Simulation summary

We ran PBEsol on O4TaW (I-4m2, #119) (at 12 GPa, started as F222) and found that its calculated density is 11.19 g/cc, its ⟨d_NN⟩ is 1.970 angstrom and its minimum nearest-neighbour distance for W is 1.970 angstrom.